## trigonal TaWN₂ (P3̄m1)
DFT (PBE) results
energy of formation: -0.6 eV per atom

## tetragonal CaCuO₂ (P4/mmm)
DFT (PBEsol) results
energy of formation: -1.8 eV per atom

## trigonal BiGaN₂ (P3m1)
DFT (PBE) results
energy of formation: 0.4 eV per atom

## orthorhombic ZrVO₄ (Pmc2₁), ferromagnetic order
DFT (PBEsol) results
energy of formation: -2.8 eV per atom